With r2SCAN meta-GGA, we obtain for a (111) slab of C15 CaAl2 (space group Fd-3m, cubic) (terminated by half a plane of Al, with Ca beneath) a displacement of surface aluminum atoms away from the middle of the slab of -0.19 Å.

With r2SCAN+rVV10, we obtain for a (001) slab of Ag3SbSe2S2 (space group C2, monoclinic) (terminated by half a plane of Ag, with Se beneath) a displacement of surface silver atoms away from the middle of the slab of -1.04 Å.

With r2SCAN meta-GGA, we obtain for a (0001) slab of AgInSe2 (silver indium selenide) (space group R-3m, rhombohedral) (terminated by half a plane of Ag, with Se beneath) a displacement of surface silver atoms away from the middle of the slab of -0.46 Å.

Calculations on the (101) surface of Nd2Ni2Al (space group Immm) (ending in half a plane of Al over Nd) with r2SCAN meta-GGA yield a displacement of surface aluminum atoms away from the middle of the slab of -0.34 Å.

Calculations on the (201) surface of Y4CS2 (space group Cmmm) (ending in Y over Y2CS2) with r2SCAN meta-GGA yield a displacement of surface yttrium atoms away from the middle of the slab of -0.48 Å.

Calculations on a (10-11) slab of Ba3O2S (space group P-3m1, trigonal) (terminated by half a plane of Ba, with O, Ba and S beneath) with r2SCAN meta-GGA yield a displacement of surface barium atoms away from the middle of the slab of -0.31 Å.

Calculations on a (100) slab of KTb2CuS4 (potassium terbium copper sulfide) (space group Cmcm, orthorhombic) (KTb2CuS4-terminated, with KTb2CuS4 beneath) with r2SCAN meta-GGA yield a displacement of surface potassium atoms away from the middle of the slab of 0.13 Å, a displacement of surface copper atoms away from the middle of the slab of -0.36 Å and a displacement of surface terbium atoms away from the middle of the slab of -0.27 Å.

Calculations on the (010) surface of WMoS4 (space group Amm2) (ending in 2 S over WMo) with r2SCAN+rVV10 yield a displacement of surface sulfur atoms away from the middle of the slab of 0.00 Å.

With r2SCAN meta-GGA, we obtain for a (11-20) slab of 2H delafossite AgInO2 (AgInO2-terminated, with AgInO2 beneath) a displacement of surface indium atoms away from the middle of the slab of -0.15 Å, a displacement of surface silver atoms away from the middle of the slab of -0.20 Å and a displacement of surface oxygen atoms away from the middle of the slab of 0.01 Å.

Calculations on a (010) slab of Cu3Si (copper silicide) (space group Pmmn, orthorhombic) (terminated by half a plane of CuSi, with 2 Cu beneath) with r2SCAN meta-GGA yield a displacement of surface silicon atoms away from the middle of the slab of -0.22 Å and a displacement of surface copper atoms away from the middle of the slab of -0.17 Å.

Calculations on the (001) surface of Ba3Ru2O7 (space group I4/mmm) (ending in O over Ba) with r2SCAN meta-GGA yield a displacement of surface oxygen atoms away from the middle of the slab of -0.01 Å.

Calculations on a (001) slab of BaIn4 intermetallic (space group I4/mmm, tetragonal) (terminated by half a plane of Ba, with In beneath) with r2SCAN meta-GGA yield a displacement of surface barium atoms away from the middle of the slab of -0.48 Å.

Calculations on a (100) slab of Ba5P9 (barium phosphide) (space group Fdd2, orthorhombic) (P-terminated, with P, P and P beneath) with r2SCAN+rVV10 yield a displacement of surface phosphorus atoms away from the middle of the slab of -0.55 Å.

Calculations on the (010) surface of ErNiSi3 (space group Cmmm) (ending in 2 Si over Ni) with r2SCAN meta-GGA yield a displacement of surface silicon atoms away from the middle of the slab of 0.22 Å.

With r2SCAN meta-GGA, we obtain for the (112) surface of ThNi2B2C (space group I4/mmm) (ending in B over ThNi2C) a displacement of surface boron atoms away from the middle of the slab of -0.24 Å.

With r2SCAN meta-GGA, we obtain for a (100) slab of SrPdSi (strontium palladium silicide) (space group P213, cubic) (Si-terminated, with Sr beneath) a displacement of surface silicon atoms away from the middle of the slab of -0.07 Å.

With r2SCAN meta-GGA, we obtain for a (101) slab of MgZn2BeO4 (magnesium zinc beryllium oxide) (space group I-42m, tetragonal) (terminated by half a plane of Be, with O beneath) a displacement of surface beryllium atoms away from the middle of the slab of -0.51 Å.

Calculations on the (100) surface of MnV4Se8 (space group F-43m) (ending in 2 Se over 2 Se and 2 V) with r2SCAN meta-GGA yield a displacement of surface selenium atoms away from the middle of the slab of 0.16 Å.

With r2SCAN meta-GGA, we obtain for the (20-1) surface of BaNiIn (space group C2/m) (ending in Ba over In) a displacement of surface barium atoms away from the middle of the slab of -0.64 Å.

Calculations on the (110) surface of CaWON2 (space group Pmc21) (ending in O over N) with r2SCAN meta-GGA yield a displacement of surface oxygen atoms away from the middle of the slab of 0.05 Å.

Calculations on a (001) slab of BaCuP2O7 (space group P-1, triclinic) (CuPO3-terminated, with O beneath) with r2SCAN meta-GGA yield a displacement of surface phosphorus atoms away from the middle of the slab of -0.01 Å and a displacement of surface copper atoms away from the middle of the slab of 0.84 Å.

With r2SCAN meta-GGA, we obtain for a (100) slab of Ca4Ru2O9 (calcium ruthenium oxide) (space group P21/c, monoclinic) (terminated by half a plane of Ca, with O and CaO beneath) a displacement of surface calcium atoms away from the middle of the slab of -0.08 Å.

Calculations on a (001) slab of Nd2BiN (neodymium bismuth nitride) (space group P4/nmm, tetragonal) (Nd-terminated, with Bi beneath) with r2SCAN+rVV10 yield a displacement of surface neodymium atoms away from the middle of the slab of -0.05 Å.

Calculations on a (10-11) slab of HfZrN2 (hafnium zirconium nitride) (space group P63/mmc, hexagonal) (terminated by half a plane of Hf, with Zr beneath) with r2SCAN meta-GGA yield a displacement of surface hafnium atoms away from the middle of the slab of -0.21 Å.